DFT results

- InPd4Sb3, (010) film, about 11 Å thick (on the ordered crystal's own axes), with P for the outermost Sb: r2SCAN meta-GGA vacuum work function 4.98 eV
- orthorhombic PtAu<sub>3</sub> (space group No. 25), neutral C<sub>i</sub>, 32-atom cell: vdW-DF-C09 density of electronic states g(E) within roughly 0.4 eV on either side of the Fermi level 0.399 states/eV per atom
- rhombohedral MoRuCoSi<sub>3</sub> (space group No. 160): r²SCAN+rVV10 density of electronic states g(E) within roughly 0.4 eV on either side of the Fermi level 0.333 states/eV per atom
- tetragonal CsBr<sub>2</sub> (space group No. 139): HSE06 hybrid DFT a 5.059 Å, c 22.75 Å, density ρ 3.340 g/cc, average nearest-neighbour interatomic distance 3.009 Å, min. internuclear distance 2.406 Å
- CaLa2RuO6 (space group P21/c): GGA-PBEsol calculated largest energy gap near the Fermi level 1.598 eV, calculated ε(lowest unoccupied) − ε(highest occupied) 0.000 eV
- tetragonal Y<sub>8</sub>Ge<sub>5</sub>S (space group No. 82), neutral V<sub>Ge</sub> (site 2 of 2), 28-atom cell: GGA-PBEsol density of electronic states g(E) within roughly 0.4 eV on either side of the Fermi level 0.771 states/eV per atom
- orthorhombic MgHfZnCd (space group No. 47): GAM calculated energy gap 0.00 eV
- orthorhombic ScNiCu (space group No. 63): GGA-PBEsol bulk elastic modulus 129 GPa
- monoclinic Pd<sub>3</sub>Ni<sub>7</sub> (100) surface (space group No. 12), 12.7 Å film: GGA-PBEsol E<sub>surf</sub> 2.30 J m-2
- rhombohedral Sc<sub>2</sub>SbS (10-10) surface (space group No. 166), 9.9 Å film: SevenNet-l3i5 (machine-learned potential) E<sub>surf</sub> 1.02 J m-2
- tetragonal UCuBi<sub>2</sub> (100) surface (space group No. 129), 6.8 Å film: GGA-PBEsol (remark: not the ground state) net spin moment 0.60 μ_B/atom
- TlHgInCl6 (space group P312): DFT-LDA electron band mass 0.61 m₀
- Mo2Ir3Co3 (space group P-6m2), Cu substituting for Co, 1 in 9: GGA-PBEsol density of electronic states g(E) within roughly 0.4 eV on either side of the Fermi level 0.807 states/eV per atom, spin polarization near the Fermi level 0.97 %, net μ<sub>spin</sub> per cell 3.885 Bohr magnetons, largest atomic spin magnetic moment 0.610 Bohr magnetons
- Pd3CuZn (space group Cmcm), (010) surface, 8.3 Å film: GGA-PBEsol (remark: doubtful) vacuum work function 5.02 eV
- RhIn2 (space group Fm-3m), (111) surface, 10.9 Å film: rMS-RPBEl vacuum work function 3.94 eV
- monoclinic BaCu<sub>2</sub>InSe<sub>3</sub>S (space group No. 8): N12 formation energy per atom -0.64 eV atom⁻¹